Calculated properties

Ru(CO)4 adsorbed on Al-terminated RuAl(100) precovered with 7.4 CO per nm² (1.07 nm² cell) was studied in optB88-vdW//rev-vdW-DF2 (remark: the same calculation in rev-vdW-DF2 missed its lab check on clean surfaces; an adsorbed state may be short-lived), where its adsorption energy (negative if bound) equals -2.53 eV.

Within harmonic transition-state theory on r2SCAN+rVV10//rev-vdW-DF2, the H₂O₂* → 2 OH* step on Mo(110) bearing an adlayer of 1.7 C₆H₆/nm² (1.75 nm² cell) (remark: the same calculation in rev-vdW-DF2 missed its lab check on clean surfaces' barriers; no saddle, as the path falls straight to the products; may be too fast, as any rise to the separated fragments isn't counted; a reactant or product has no intact minimum) is found to have a log10 of the backward rate constant in s⁻¹ (300 °C, per site at unit coverages) of -33.3.

An ordered monolayer of the sulfonic acid C12H26O3S (R-SO3H → RSO3* + H*, R = dodecyl, H* on a surface anion) on bare rutile TiO2(110) (5.23 molecules per nm², 2 per cell) was studied in r2SCAN+rVV10 on rev-vdW-DF2 geometries (remark: this kind of calculation missed its lab check; sensitive to the slab's thickness; such changes were mostly too negative; not every molecule is bonded to the surface; protons moved, so the layer isn't quite the equation's product), where its change in work function on coating (the step in the vacuum level, with no band bending) equals -1.15 eV.

A surface Ta atom (bonded to 4 N, and to C of the adsorbate; 0.7 Å below the adsorbate-free surface's top heavy atom; one of 2 alike) beside reacted CF (split into C (on N and Ta) and F (on Ta)) on distorted, bare (100) slab of cubic TaN (coverage 0.65 per nm²) was studied in r2SCAN ΔSCF on r2SCAN+rVV10 geometries (remark: its lab check passed, but had no case like this; the thin slab distorts; the surface is metastable, as it has a lower form; the slab is probably too thin, so it may be 0.4 eV off; other products may be lower), where its core-level Ta 4f7/2 binding-energy shift (relative to the substrate's own line) equals -0.38 eV, its initial-state part of the Ta 4f7/2 shift (relative to the substrate's own line) equals -0.52 eV and its final-state (screening) part of the Ta 4f7/2 shift (relative to the substrate's own line) equals 0.14 eV.